Q: What does WC give for a (100) film of CoAl (≈8-Å-thick layer, indices in the ordered crystal's lattice basis)?
A: The density of states within about 0.2 eV of the Fermi level is 1.021 states/eV per atom, the spin polarisation near the Fermi level is -34.96 % and the largest spin moment on one atom is 1.099 μB.

Task: estimate the r2SCAN result for a Pt2Sn3(0001) slab (#194) (film thickness 13.0 Å).
Answer: density of states within about 0.2 eV of the Fermi level 0.416 states/eV per atom

Q: What does r2SCAN give for a Pd4S(001) slab (#114) (film thickness 11.1 Å)?
A: The density of states within about 0.2 eV of the Fermi level is 0.546 states/eV per atom.

Task: estimate the PBE result for a D019 Fe3Ga(0001) slab (film thickness 8.2 Å).
Answer: density of states within about 0.2 eV of the Fermi level 0.818 states/eV per atom, spin polarisation near the Fermi level -38.41 % and largest spin moment on one atom 2.456 μB

Q: What does WC give for a PtPd3Ni2Si3(010) slab (#38) (film thickness 21.1 Å)?
A: The density of states within about 0.2 eV of the Fermi level is 0.258 states/eV per atom.

Task: estimate the PBE result for a L12 LaPd3(111) slab (film thickness 9.8 Å).
Answer: density of states within about 0.2 eV of the Fermi level 0.331 states/eV per atom

Q: What does WC give for an ordered Ba0.5Ca0.5Si2(110) slab (#20) (film thickness 13.0 Å)?
A: The density of states within about 0.2 eV of the Fermi level is 0.340 states/eV per atom.

Q: What does WC give for a (110) film of MnGa (around 9 Å thick, {100} surface in the parent cubic setting)?
A: The density of states within about 0.2 eV of the Fermi level is 0.635 states/eV per atom, the spin polarisation near the Fermi level is -3.36 % and the largest spin moment on one atom is 2.578 μB.

Task: estimate the optB86b-vdW result for a Nb2GeS(010) slab (#44) (film thickness 3.5 Å).
Answer: density of states within about 0.2 eV of the Fermi level 0.883 states/eV per atom

Task: estimate the PBE result for a Ta2MoSi6(001) slab (#21) (film thickness 19.6 Å).
Answer: density of states within about 0.2 eV of the Fermi level 0.497 states/eV per atom

Task: estimate the LDA result for a sheet of TaWS2Te2 (#8) (1-layer).
Answer: density of states within about 0.2 eV of the Fermi level 0.680 states/eV per atom

Task: estimate the PBEsol result for a ZrLi(100) slab (#129) (film thickness 9.0 Å).
Answer: density of states within about 0.2 eV of the Fermi level 0.880 states/eV per atom

Q: What does optB86b-vdW give for NaMoSO (#160)?
A: The density of states within about 0.2 eV of the Fermi level is 0.398 states/eV per atom and the mean Fermi velocity is 4.468 10⁵ m/s.

Task: estimate the PBE result for a (11-20) film of AgCd (approx. thickness 8 Å, Au instead of the outermost Ag).
Answer: density of states within about 0.2 eV of the Fermi level 0.392 states/eV per atom

Q: What does PBEsol give for a PtPdZn2(110) slab (#47) (film thickness 4.4 Å)?
A: The density of states within about 0.2 eV of the Fermi level is 0.280 states/eV per atom.

Q: What does optB86b-vdW give for a TaW2(001) slab (#69) (film thickness 6.8 Å)?
A: The density of states within about 0.2 eV of the Fermi level is 0.944 states/eV per atom.

Q: What does PBEsol give for the (110) surface of MnZn (Pm-3m) (8.3 Å film)?
A: The density of states within about 0.2 eV of the Fermi level is 0.905 states/eV per atom, the spin polarisation near the Fermi level is -60.35 % and the largest spin moment on one atom is 3.329 μB.

Task: estimate the PBE result for a TaTiSi2(11-20) slab (#166) (film thickness 7.1 Å).
Answer: density of states within about 0.2 eV of the Fermi level 0.740 states/eV per atom

Task: estimate the LDA result for HfTi2N3 (#164).
Answer: density of states within about 0.2 eV of the Fermi level 0.346 states/eV per atom

Task: estimate the PBEsol result for WC (#194).
Answer: density of states within about 0.2 eV of the Fermi level 0.277 states/eV per atom

Task: estimate the PBE result for a Hf5CN4(110) slab (#87) (film thickness 10.2 Å).
Answer: density of states within about 0.2 eV of the Fermi level 0.338 states/eV per atom

Task: estimate the PBE result for the (110) surface of Ti2GaAl (Pmmm) (6.9 Å film).
Answer: density of states within about 0.2 eV of the Fermi level 1.181 states/eV per atom

Q: What does PBEsol give for a ScAgGe(10-10) slab (#189) (film thickness 15.7 Å)?
A: The density of states within about 0.2 eV of the Fermi level is 0.414 states/eV per atom.

Q: What does r2SCAN give for a MnNiSeTe(11-20) slab (#156) (film thickness 5.8 Å) (remark: doubtful)?
A: The density of states within about 0.2 eV of the Fermi level is 0.560 states/eV per atom, the spin polarisation near the Fermi level is 16.07 % and the largest spin moment on one atom is 3.881 μB.